{"compound": "WSi2 on Si(001), with segregated La", "method": "r2SCAN with HSE06 band edges", "remark": "this method failed its lab check", "Schottky barrier to the conduction band [eV]": 0.34, "Schottky barrier to the valence band [eV]": 0.78}
{"compound": "Au2Bi on AlN(000-1)", "method": "r²SCAN", "interfacial energy [J/m^2]": 1.43}
{"compound": "a-Hf0.9Ca0.1O1.9 in contact with InAlAs2", "method": "r²SCAN", "remark": "a learned potential made the glass; this method failed its lab check", "insulator density [g/cc]": 8.513, "insulator ε_∞": 4.005}
{"compound": "cubic SrTiO3(110)/monoclinic Al2O3(100)", "method": "r2SCAN+rVV10", "work of separation per unit area [J/m^2]": 0.92, "shortest nearest-neighbor distance across the interface [Å]": 1.88, "interface dipole Δ [eV]": -1.19}
{"compound": "rhombohedral NaLuS2(10-11)/monoclinic SrSiO3(11-1) interface", "method": "r2SCAN+rVV10 with HSE06 band edges", "valence band offset E_v(film) − E_v(substrate) [eV]": 2.48, "conduction band offset E_c(film) − E_c(substrate) [eV]": -0.73}
{"compound": "Mo-terminated MoC(0001) (tungsten carbide type) with a Fe(110) overlayer", "method": "r2SCAN+rVV10", "interface separation energy [J/m^2]": 4.54, "work of adhesion (capped at twice the metal surface energy) [J/m^2]": 4.54, "θ_c [°]": 53, "equilibrium interfacial distance d_0 [Å]": 2.18}
{"compound": "R-3m YOF(0001) on Fm-3m PbS(111)", "method": "r2SCAN+rVV10 with HSE06 band edges", "valence band offset E_v(film) − E_v(substrate) [eV]": -3.80}
{"compound": "WSi2 on Si(110), with segregated Sc", "method": "r²SCAN", "interfacial energy [J/m^2]": 1.06}
{"compound": "a-Nb0.9Zr0.1O2.45 in contact with 4H-SiC", "method": "dielectric-dependent PBE0", "remark": "a learned potential made the glass", "calculated insulator band gap [eV]": 5.381}
{"compound": "P4/mmm CoPt(001) on P-4m2 AlInP2(001) [zincblende (100)]", "method": "r2SCAN+rVV10", "remark": "this method failed a lab check: work of separation", "work of separation per unit area [J/m^2]": 2.44}
{"compound": "cubic Nb3Pt(111)/rhombohedral YOF(0001)", "method": "r2SCAN+rVV10", "remark": "this method failed a lab check: work of separation", "work of separation per unit area [J/m^2]": 1.05}
{"compound": "fcc Co(111)/tetragonal PdHg(110)", "method": "r2SCAN+rVV10", "work of separation per unit area [J/m^2]": 2.85, "shortest nearest-neighbor distance across the interface [Å]": 2.56, "contact potential difference [eV]": 0.59}
{"compound": "bismuth replacing silicon at the interface between Ti5Si3(0001) and Si(111)", "system": "1.95×10¹⁴ per cm²", "method": "r²SCAN", "remark": "a nearly equal site gives another shift; an idealized interface; this method failed its lab check", "electron barrier height [eV]": 0.28, "p-type Schottky barrier height [eV]": 0.50}
{"compound": "In on CdTe(001)", "method": "r²SCAN", "interfacial energy [J/m^2]": 0.13}
{"compound": "α-Nd2S3(101)/cubic SiGe(110)", "method": "r2SCAN+rVV10", "work of separation per unit area [J/m^2]": 0.77, "shortest nearest-neighbor distance across the interface [Å]": 2.24, "interface dipole Δ [eV]": -1.02}
{"compound": "PdCu/Si(001)", "method": "r²SCAN", "interfacial energy [J/m^2]": -1.18}
{"compound": "Ir2Si on GaAs(110)", "method": "r2SCAN with HSE06 band edges", "remark": "this method failed its lab check", "Schottky barrier to the conduction band [eV]": 0.76, "Schottky barrier to the valence band [eV]": 0.47}
{"compound": "cubic ZnGa2O4(100)/tetragonal Ba3In2O6(001) interface", "method": "r2SCAN+rVV10 with HSE06 band edges", "valence band offset E_v(film) − E_v(substrate) [eV]": -2.93, "conduction band offset E_c(film) − E_c(substrate) [eV]": -0.63}
{"compound": "I-42d AgInSe2(101) on R-3 BiI3(01-12)", "method": "r2SCAN+rVV10 with HSE06 band edges", "valence band offset E_v(film) − E_v(substrate) [eV]": 1.01}
{"compound": "Ge/AlxGa1−xAs (x = 0.75) heterojunction on a (110) GaAs0.5P0.5 substrate", "method": "HSE06 + spin-orbit coupling", "remark": "this method failed a lab check: barrier for electrons", "conduction band offset E_c(second layer) − E_c(first layer) [eV]": 0.000}
{"compound": "orthorhombic Sb2S3(100)/cubic La2O3(110) interface", "method": "r2SCAN+rVV10 with HSE06 band edges", "valence band offset E_v(film) − E_v(substrate) [eV]": 1.04, "conduction band offset E_c(film) − E_c(substrate) [eV]": -2.08}
{"compound": "cubic ZrN(100)/hexagonal Na3Sb(0001)", "method": "r2SCAN+rVV10", "shortest nearest-neighbor distance across the interface [Å]": 2.39, "interface dipole Δ [eV]": 0.43}
{"compound": "H in an interstitial position at the interface of a C54-phase TiSi2(311) film with Si(111)", "system": "1.3×10¹⁴ per cm²", "method": "HSE06", "remark": "an idealized interface; the same calculation in r2SCAN failed its lab check", "change in the conduction-band Schottky barrier with dopant segregation (doped − undoped) [eV]": -0.04}
{"compound": "crystalline Hf3Ti on a-Al2O3, with 2 interfacial O atoms per nm²", "method": "r2SCAN with HSE06 band edges", "remark": "a learned potential made the glass; doubtful", "Schottky barrier to the valence band [eV]": 4.772}